Calculated properties

crystal	space group	case	theory	remark	result
gaseous VEt4	-	name: tetraethylvanadium	B2GP-PLYP-D3(BJ)//ωB97X-D3(BJ)	not checked against measurements	vertical ionization potential 6.39 eV; adiabatic IE with rearrangement upon ionization 5.75 eV; electron affinity at the fixed neutral geometry 0.72 eV; EA (adiabatic) 1.24 eV
indium zinc oxide (amorphous, 1 In per 3 Zn)	-	In atom (bonded to 6 O; to 5 O without the defect; 3.58 Å from the defect) at an O vacancy holding two H (charge 0; as two H on metals; the missing O was bonded to 3 In and 1 Zn; nearest metals In at 1.7 Å, Zn at 2.3 Å, In at 2.4 Å, In at 2.7 Å and In at 3.6 Å)	r2SCAN	not checked against measurements; a learned potential made the glass; with the core hole its sign may differ	initial-state In 1s core-level binding energy shift relative to the In average in the defect-free film -0.16 eV; In 1s binding energy shift without final-state effects, relative to the same atom in the absence of the defect -0.05 eV
amorphous In-Ga-Zn oxide (In:Ga:Zn = 3:2:1)	-	O atom (bonded to 1 In and 2 Zn; 3.25 Å from the defect) at interstitial H (charge -1; as H on metal; nearest metals Ga at 1.6 Å, In at 2.3 Å, Zn at 2.7 Å, In at 2.8 Å and In at 3.3 Å)	HSE06 on r2SCAN geometries	such values missed their lab check; a learned potential made the glass; usually not the lowest form at this charge	¹⁷O quadrupole coupling C_Q (eQV_zz/h) 6.49 MHz
*BH$_{3}$ → *BH$_{2}$ + *H on Rh(211) predosed with boron to 10.3 atoms nm⁻²	-	slab area 1.07 × 10⁻¹⁴ cm² per cell	optB88-vdW//rev-vdW-DF2	not checked against measurements	reaction energy for separately adsorbed reactants and products -0.40 eV
monoclinic HfO2	P21/c	S on O's site next to Ti on Hf's site, charge +2, on the O site with 3 Hf at 2.04 to 2.14 Å, atom: Ti with 6 O at 1.94 to 2.19 Å and 1 S at 2.33 Å, part of the defect	r2SCAN ΔSCF	such values missed their lab check, which had only other elements; less sure, as charge may have moved towards the hole	Ti 2p core-level shift with respect to Ti_Hf in the 0 charge state -0.15 eV; core-hole screening contribution to the Ti 2p binding-energy shift with respect to substitutional Ti_Hf with charge 0 -0.24 eV
Al(Me-amd)Cl adsorbed on Al-terminated Ni2Al3(10-11)	-	Me-amd: N,N'-dimethylacetamidinate	optB88-vdW//rev-vdW-DF2	the same calculation in rev-vdW-DF2 missed its lab check	formation energy (reference states: Al(s), CH$_{4}$(g), NH$_{3}$(g), HCl(g), H$_{2}$(g)) -0.47 eV
indium zinc oxide (amorphous, 1 In per 2 Zn)	-	In atom (with a share of the trapped electrons; neighbours O at 2.09, 2.11 and 2.13 Å; nearest metal Zn at 2.74 Å; 1.59 Å from the defect) at an O vacancy (charge 0; the missing O was bonded to 2 In and 1 Zn; nearest metals In at 1.6 Å, Zn at 1.6 Å, In at 2.1 Å, Zn at 2.9 Å and Zn at 3.2 Å)	LAK on r2SCAN geometries	such values missed their lab check, which had only other elements; a learned potential made the glass	¹¹⁵In NQCC (C_Q) -117 MHz; EFG asymmetry parameter η 0.34
w-AlN	-	substitutional silicon on the aluminum site complexed with substitutional yttrium on the aluminum site, most stable geometry for each charge state	HSE06	not checked against measurements	formation energy change ΔE$_{form}$ at the VBM for defect charge -1 and a -1.5% hydrostatic change in cell volume 273 meV; formation energy change ΔE$_{form}$ at the VBM for defect charge -1 and a +1.5% hydrostatic change in cell volume -275 meV; ΔE$_{form}$ (-2% biaxial strain, (001) plane, q = -1, E$_{F}$ at VBM) 662 meV; ΔE$_{form}$ (+2% biaxial strain, (001) plane, q = -1, E$_{F}$ at VBM) -841 meV; change in defect formation energy at -1% strain under uniaxial stress along [100] for charge state -1, most favorable orientation, Fermi level at the VBM 78 meV; change in defect formation energy at +1% strain under uniaxial stress along [100] for charge state -1, most favorable orientation, Fermi level at the VBM -180 meV
reaction HfH(cyclo[CCHCHCHCH])Cl* → Hf(cyclo[CCHCHCHCH])Cl* + H* on Hf/N-terminated HfN(100)	-	-	r2SCAN+rVV10//rev-vdW-DF2	this method puts whole depositions too far uphill	reaction energy for separately adsorbed reactants and products 0.63 eV
clean Co(0001) surface	-	Cl atom (bonded to Zr, and to 2 Co of the surface; one of 2 alike) of intact adsorbed ZrCl4, surface coverage 1.19 nm⁻²	PBEsol ΔSCF on r2SCAN+rVV10 geometries	its lab check passed, but had no case like this	Cl 2p3/2 binding energy (referenced to the Fermi level, calibrated to one measured line) 198.95 eV
ZB InP	-	substitutional scandium on the indium site, charge 0, atom: P with 1 Sc at 2.55 Å and 3 In at 2.56 Å, 2.5 Å from the defect	HSE06 ΔSCF on r2SCAN geometries	such values missed their lab check, which had only other elements; one k-point can split like atoms by about 0.3 eV	change in phosphorus 2p binding energy from its perfect-crystal value -0.26 eV
gaseous Ni(allyl)2	-	name: bis(allyl)nickel	binary-encounter-Bethe (BEB) theory on G0W0 levels//ωB97X-D3(BJ)	not checked against measurements	total electron-impact ionization cross section Q$_{ion}$(8 eV) 0.0305 Å²; total electron-impact ionization cross section Q$_{ion}$(10 eV) 0.861 Å²; total electron-impact ionization cross section Q$_{ion}$(12 eV) 1.96 Å²; total electron-impact ionization cross section Q$_{ion}$(15 eV) 4.21 Å²; total electron-impact ionization cross section Q$_{ion}$(20 eV) 8.55 Å²; total electron-impact ionization cross section Q$_{ion}$(30 eV) 14.8 Å²
bare anatase TiO2(101)	-	ordered monolayer of the carboxylic acid C7HF5O2 (R-COOH → RCOO* + H*, R = pentafluorophenyl, H* on a surface anion), 2.58 molecules per nm², 1 per cell	optB88-vdW on rev-vdW-DF2 geometries	this kind of calculation missed its lab check; such changes were mostly too negative	WF shift vs. uncoated substrate (flat-band vacuum-level step) -0.61 eV
quartz (SiO$_{2}$)	P3$_{2}$21, #154	substitutional hafnium on the silicon site complexed with fluorine at an interstitial site, N↑ − N↓ equivalent to 1 μB at q = 0 and 0 μB at q = -1, higher-lying local minimum at q = 0	HISS	such barriers missed their lab check, and real ones can be far lower	classical barrier to electron trapping by the defect in charge state 0, from configuration-coordinate curves 1.83 eV; Marcus activation energy for hole capture by the defect in charge state -1 0.01 eV
C	Fd-3m	Pt on C's site, charge 0	r2SCAN	such values missed their lab check; the ground state's spin is unsure; one k-point can split like atoms by about 0.3 eV	initial-state C 1s core-level shift (CLS) in binding energy vs. pristine bulk, mean over 2 atoms 1.8 Å from the defect centre -1.46 eV; initial-state C 1s core-level shift (CLS) in binding energy vs. pristine bulk, mean over 2 atoms 1.9 Å from the defect centre 0.02 eV; initial-state C 1s core-level shift (CLS) in binding energy vs. pristine bulk, mean over 4 atoms 2.4 Å from the defect centre 0.12 eV; initial-state C 1s core-level shift (CLS) in binding energy vs. pristine bulk, mean over 2 atoms 2.6 Å from the defect centre 0.17 eV; mean initial-state C 1s binding energy shift from the pristine crystal for 2 atoms at 2.7 Å from the defect centre, 3rd highest in value of 3 inequivalent sets there -0.34 eV; mean initial-state C 1s binding energy shift from the pristine crystal for 3 atoms at 2.7 Å from the defect centre, 2nd highest in value of 3 inequivalent sets there 0.02 eV
bare Si0.5Ge0.5(100), with buckled dimers (p(2×2))	-	surface Si atom (bonded to 2 Si and Ge, and to C of the adsorbate; 0.7 Å below the adsorbate-free surface's top heavy atom) beside reacted Mo(CO)6 (split into C5MoO5 (on Ge and Si) and CO (on Si)), coverage 0.82 per nm²	PBEsol ΔSCF on r2SCAN+rVV10 geometries	its lab check passed, but had no case like this; one random arrangement of the alloy; other products may be lower	E$_{B}$(Si 2p3/2) (adsorbate-free surface E$_{vac}$ = 0, calibrated to one experimental line) 104.89 eV; Si 2p3/2 binding energy shift relative to the substrate peak 0.60 eV
(0001)-oriented β-Si$_{3}$N$_{4}$ with a mixed surface termination of F (6.0 per nm²) and NH (6.0 per nm²)	-	ligand transfer F* + AlCl3 → Cl* + AlFCl2, which hands Cl to a top Si atom (originally bonded to 3 N and 1 F), periodic surface cell, 1.50 nm² in area	r2SCAN+rVV10	-	ZPE contribution to the adsorption energy of the unreacted adsorbed state 0.02 eV; ΔE$_{ZPE}$ for the reaction, from isolated reactants to isolated products -0.01 eV
N_O close to the SiO$_{2}$–Si$_{3}$N$_{4}$ interface	-	1.4 Å from interface 2 in a-SiO$_{2}$, coordinated by 2 Si	HSE06	one site in one model; this method missed its lab check	vertical defect level above the valence band edge of amorphous Si$_{3}$N$_{4}$, charge state 0 to -1 2.46 eV; E(q = -1, geometry of q = 0) − E(q = -1, relaxed geometry) 1.23 eV; vertical defect level above the valence band edge of amorphous Si$_{3}$N$_{4}$, charge state -1 to 0 0.15 eV; E(q = 0, geometry of q = -1) − E(q = 0, relaxed geometry) 1.08 eV; ΔQ (0/-1) 2.3 amu^½ Å
amorphous In-Ga oxide (In:Ga = 2:1)	-	Ga atom (bonded to 4 O at 1.83 to 1.95 Å), defect-free, quenched sample 7	HSE06 on r2SCAN geometries	such values missed their lab check; a learned potential made the glass	nuclear quadrupole coupling constant C_Q of ⁷¹Ga 28.0 MHz
interstitial H close to the interface of Al$_{2}$O$_{3}$ on the In-terminated (001) surface of InP	-	6.1 Å into the InP from interface 2, the lower cation-terminated (001) face of InP against Al2O3, bonded to 1 P at charge +1, bonded to 1 In at charge -1	HSE06	one site in one model; its depth differs with its charge; this method missed its lab check	(+1/-1) charge transition level above the VBM of InP 1.30 eV; E$_{C}$ − E$_{t}$ (+1/-1, InP) 0.02 eV; (+1/-1) charge transition level above the a-Al$_{2}$O$_{3}$ VBM 2.55 eV; trap level (+1/-1) below E$_{C}$ of a-Al$_{2}$O$_{3}$ 2.88 eV
Mg atom inserted into amorphous Ni$_{50}$Zr$_{50}$	-	optimized from starting points in the largest free-volume pockets, avg. over sites	RPBE on r2SCAN geometries	the same calculation in r2SCAN missed its lab check; a learned potential made the glass; single hops understate the barrier to diffusion	minimum migration energy for one hop 1.04 eV
reaction HF + SiF$_{3}$(SbH$_{2}$) → SiF$_{4}$ + SbH$_{3}$ in aqueous solution	-	1 mol dm⁻³ in pure water, undissociated forms, no explicit solvent	PBE0-D3(BJ)/SMD//B3LYP-D4	checked against only a few measurements; the continuum hydrates HF too weakly	reaction free energy at 25 °C -81.8 kJ/mol
cubic ZrC	Fm$\bar{3}$m, #225	Sb dissolved, chemical potentials bounded by the elemental phases or spontaneous vacancy formation, competing compounds not considered	optB86b-vdW on r2SCAN geometries	not checked against measurements	Q$_{int}$ (equilibrium, Zr-rich, from the most stable site) 8.85 eV; Q$_{int}$ (equilibrium, C-rich, from the most stable site) 8.15 eV
gaseous PCl2(NHtBu)	-	name: (tert-butylamino)dichlorophosphine	G0W0@ωB97X-D3(BJ)//ωB97X-D3(BJ)	-	vertical ionization energy from occupied level 13 (counted from the HOMO, degenerate levels as one) 15.2 eV; vertical ionization energy from occupied level 14 (counted from the HOMO, degenerate levels as one) 16.0 eV; vertical ionization energy from occupied level 15 (counted from the HOMO, degenerate levels as one) 16.8 eV; vertical ionization energy from occupied level 16 (counted from the HOMO, degenerate levels as one) 18.8 eV; vertical ionization energy from occupied level 17 (counted from the HOMO, degenerate levels as one) 19.9 eV
gallium zinc oxide (amorphous, 5 Ga per 1 Zn)	-	O atom (bonded to 3 Ga; 3.30 Å from the defect) at interstitial H (charge +1; as a hydroxyl; nearest metals Ga at 2.3 Å, Ga at 2.4 Å, Ga at 2.6 Å, Zn at 2.6 Å and Ga at 3.1 Å)	r2SCAN	not checked against measurements; a learned potential made the glass; without the cell's charged background, about 0.2 eV higher per unit of positive charge; with the core hole its sign may differ	initial-state O 1s core-level binding energy shift relative to the O average in the defect-free film 0.48 eV; O 1s binding energy shift without final-state effects, relative to the same atom in the absence of the defect 0.03 eV
SiH3SiH2 adsorbed on Si-terminated IrSi(011) (axes b < a < c) precovered with 7.6 Si per nm²	-	1.57 nm² cell	optB88-vdW//rev-vdW-DF2	the same calculation in rev-vdW-DF2 missed its lab check on clean surfaces	E$_{f}$ (vs. SiH$_{4}$(g), H$_{2}$(g)) -0.88 eV
InAlP$_{2}$:Ge (P-4m2, 12.5% of Al sites, [Ge] = 1.4×10²¹ cm⁻³)	-	neutral dopants arranged periodically in an ordered alloy, fixed undoped r2SCAN cell, without spin-orbit interaction	r2SCAN	not checked against measurements	Ge character at the bottom of the conduction band 4.8 %; exchange splitting of the conduction band minimum (minority minus majority spin) 0.027 eV
α-quartz GeO2	P3121	B on Ge's site, net spin 2 μB at charge +1 and 1 μB at charge 0, in a metastable form at charge +1	HISS	the same atoms are lower as another defect; such values missed their lab check	effective phonon energy at charge +1, +1/0 configuration coordinate 30 meV; reorganization energy in charge state 0, from the optimized geometry of charge state +1 1.76 eV; mean number of phonons emitted (Huang–Rhys factor) on relaxing in charge state 0 from the charge +1 geometry 38; effective phonon energy at charge 0, +1/0 configuration coordinate 42 meV; PL FWHM (0 K, electron capture, initial charge +1) 0.66 eV
hydroxyl-covered monoclinic ZrO$_{2}$(001) with 7.5 bridged OH groups per nm²	-	band of the bend of OH bonded to two Zr (the highest in wavenumber of 4 such; one mode per cell) at the reacting site after the step O-H* + HfCl4 → O-HfCl3* + HCl, computational cell 1.1 nm² in area	rev-vdW-DF2	not checked against measurements; the product may have lower forms	IR band intensity per simulation cell (electric field along the surface normal) 0.3 km/mol
[TaO(HPO$_{4}$)(OH)$_{3}$(H$_{2}$O)]2− in water	-	distorted octahedral, singlet, ligand bound by 1 phosphoryl O, protonated at phosphoryl O; ligand, in any protonation state: phosphate	B3LYP-D4/C-PCM with no outer waters	-	highest harmonic vibrational frequency 3828 cm⁻¹
SnSSe over SnS$_{2}$ (S, Sn and Se planes from the bottom up) at the AbC AcB/AbC BaC midpoint stacking	-	stacking listed bottom to top, anions in uppercase, layers strained to a common in-plane lattice constant	HSE06-D3(BJ) on r2SCAN+rVV10 geometries	not checked against measurements	change in electrostatic potential from the bottom vacuum to the top vacuum 317.2 mV
cubic BAs	F$\bar{4}$3m, #216	substitutional copper on the boron site, spin-polarized, total moment 1 μB at charge state -1 and 0 μB at charge state -2	HSE06	from an extrapolated curve; such barriers missed their lab check, and real ones can be far lower	height of the crossing point above the initial-state minimum in the configuration coordinate diagram, hole capture at q = -2 1.82 eV